PbI2, sheet, +1% biaxial strain in its plane by PBE => calculated E_gap 2.47 eV
TaWMo3P5 (P3m1, #156), -2.4% biaxial strain in the (10-10) plane by PBEsol => density of states N(E) averaged over approximately EF ± 0.2 eV 0.400 states/eV per atom, strain energy 25.91 meV atom⁻¹, average in-plane normal stress (+ tensile, − compressive) -11.91 GPa